Simulation summary

GGA-PBEsol run on CaIrPb₂ [No. 63] finished: average DOS within approximately ±0.2 eV of the Fermi level = 0.507 states/eV per atom